compound & space group & case & method & remark & result \\
\hline
cubic Ni$_{3}$Si (trinickel silicide) & Pm$\bar{3}$m, No. 221 & Nb diffusion via vacancies, substituting for Ni, as a complex with a vacant Ni site & PBEsol on r2SCAN geometries & not checked against measurements & binding energy of the solute–vacancy pair (positive values mean binding) 0.39 eV \\
elementary step SiH$_{2}$Cl$_{2}$* → SiH$_{2}$Cl* + Cl* on the Ni/Si-terminated NiSi(111) surface precovered by 1.9 Me-amd nm⁻² & - & 1.54 nm² cell, Me-amd: N,N'-dimethylacetamidinate & optB88-vdW//rev-vdW-DF2 & the same calculation in rev-vdW-DF2 missed its lab check on clean surfaces' barriers; the layer rearranges into a higher form than its reference, and a lower one may exist; the search may have missed a lower arrangement of the layer; getting through the layer probably has a higher barrier; an earlier saddle may be higher; the top lies below the separated reactants or products & reverse barrier height, E$_{b}$,rev, from products at infinite separation on the surface 0.96 eV \\
substitutional Rh at a site 3.9 Å below the Pd(100) surface & - & - & RPBE on rescaled rev-vdW-DF2 geometries & the same calculation in rev-vdW-DF2 missed its lab check on pure metals & substitutional energy of Rh at the Pd site (μ_Rh and μ_Pd from the pure solids) 0.26 eV \\
CuAu-type As$_{2}$GaIn & - & Ga-site Cr, total magnetic moment 3 μB for q = 0 and 4 μB for q = -1 & DFT-r2SCAN & one charge would lose its carrier to a band; from an extrapolated curve; such barriers missed their lab check, and real ones can be far lower & classical e⁻ capture barrier (CCD curve crossing, q$_{initial}$ = 0) 0.18 eV; classical hole capture barrier at charge -1 from the configuration coordinate diagram 0.25 eV \\
In-Ga-O in the amorphous phase (In:Ga at. ratio 1:2) & - & O atom (bonded to 3 In; 2.93 Å from the defect) at interstitial H (charge +1; as a hydroxyl; nearest metals Ga at 2.3 Å, In at 2.4 Å, In at 2.6 Å, Ga at 2.7 Å and In at 2.9 Å) & DFT-r2SCAN & such values missed their lab check; a learned potential made the glass & NQCC C_Q for ¹⁷O 3.07 MHz; quadrupole asymmetry parameter η 0.76 \\
the reaction CCHCHCHCO* → CCHCHCHC* + O* on Rh(100) & - & - & RPBE//rev-vdW-DF2 & - & activation energy from the adsorbed reactant 0.81 eV \\
In$_{2}$O$_{3}$ in the amorphous state & - & O atom (bonded to 3 In; 3.86 Å from the defect) at interstitial H (charge -1; as a hydroxyl; nearest metals In at 2.5 Å, In at 2.7 Å, In at 2.8 Å, In at 2.9 Å and In at 2.9 Å) & DFT-r2SCAN & such values missed their lab check; a learned potential made the glass; it may ionize in a larger cell; metals trap two of the electrons, and in HSE06 such forms are almost never as stable as charge +1; includes a lasting rearrangement of the glass & NQCC C_Q for ¹⁷O 4.25 MHz; quadrupole asymmetry parameter η 0.89 \\
the aqueous reaction HOCl + SiH(OH)(SiH3)2 → HCl + Si(OH)2(SiH3)2 & - & undissociated molecules at 1 mol/L in pure water, no explicit solvent & ωB97M-V/C-PCM//B3LYP-D4 & checked against only a few measurements & ΔG$_{rxn}$ at 25 °C -346.7 kJ mol⁻¹ \\
unmodified (10$\bar{1}$0) surface of B4-type (wurtzite) ZnO & - & ligand transfer O* + SOF2 → O-SOF* + F*, which hands F to a top Zn atom (originally bonded to 3 O), 1.34 nm² slab cell & ωB97M-V//r2SCAN+rVV10 & not checked against measurements & intrinsic activation energy (relative to the adsorbed reactant) 0.57 eV; E$_{TS}$ relative to the separated reactants -0.34 eV; reverse activation barrier, E$_{a}$,rev 1.99 eV \\
bare NiAl(110) & - & ordered monolayer of the phosphonic acid C2H7O3P (R-PO(OH)2 → RPO3H* + ½ H2, R = ethyl), 3.46 molecules per nm², 2 per cell & optB88-vdW on rev-vdW-DF2 geometries & not checked against measurements; noisy by about 0.05 eV & work function of the surface without the monolayer 4.89 eV \\
polar orthorhombic Hf$_{0.5}$Zr$_{0.5}$O$_{2}$ (space group Pca2_1) with 12.5% of the cations replaced by Sc and 6.25% by W & - & fully relaxed, single Hf$_{13}$Zr$_{13}$Sc$_{4}$W$_{2}$O$_{64}$ SQS & r2SCAN+rVV10 & - & effective coordination of Sc atoms 6.5; d$_{mean}$(Sc), bond length 2.152 Å; effective coordination of Hf atoms 6.7; d$_{mean}$(Hf), bond length 2.127 Å; effective coordination of Zr atoms 6.6; d$_{mean}$(Zr), bond length 2.137 Å \\
uncoated GaN(10$\bar{1}$0) substrate & - & ordered monolayer of the phosphonic acid C2H7O3P (R-PO(OH)2 → RPO3H* + H*, R = ethyl, H* on a surface anion), grafting density 4.06 molecules/nm², 2 per simulation cell & rev-vdW-DF2 & this kind of calculation missed its lab check; such changes were mostly too negative; protons moved, so the layer isn't quite the equation's product & ΔΦ (vacuum level shift, no band bending) 0.41 eV \\